DFT results

## amorphous gallium zinc oxide with an atomic Ga:Zn ratio of 1:5, O atom (bonded to 1 Ga and 2 Zn; 3.11 Å from the defect) at interstitial H (charge +1; as a hydroxyl; nearest metals Zn at 2.4 Å, Zn at 2.5 Å, Zn at 2.5 Å, Zn at 2.6 Å and Zn at 2.6 Å)
r2SCAN meta-GGA results
remark: not checked against measurements; a learned potential made the glass; without the cell's charged background, about 0.2 eV higher per unit of positive charge; with the core hole its sign may differ
initial-state oxygen 1s core-electron binding energy minus its mean value in the film without defects: -0.16 eV
O 1s binding energy shift in the initial-state approximation, relative to the same atom without the defect: 0.09 eV